hexagonal iron tetraboride(10-10) surface (P63/mmc), slab thickness = 9.9 Å
functional: BEEF-vdW
remark: doubtful
electron work function: 5.43 eV